Simulation summary

| crystal | space group | system | method | result |
|---|---|---|---|---|
| manganese(II) niobate | C2/m | - | GW (G0W0@r2SCAN) | calculated band gap E<sub>g</sub> 3.33 eV |
| AlTe | Fm-3m | +0.75% uniaxial strain along [001] | DFT-r2SCAN | DOS within ~0.2 eV of E<sub>F</sub> 0.435 states/eV per atom; mean Fermi velocity ⟨v<sub>F</sub>⟩ 9.858 10⁵ m/s; energy difference ΔE with respect to the unstrained lattice 0.362 meV/atom; uniaxial stress σ (positive in tension) 0.663 GPa |